Simulation summary

r2SCAN+D3(BJ) run on triclinic Zr₃PTe₁₄ in P1, #1, near configuration finished: shortest P···P pair distance d_min = 3.303 Å